Calculated properties

HfTiZrNi4Si4 (Imm2); r2SCAN+rVV10; ΔE_mix vs. Immm Hf2ZrNi4Si4 and Immm Ti2ZrNi4Si4: 4.835 meV/atom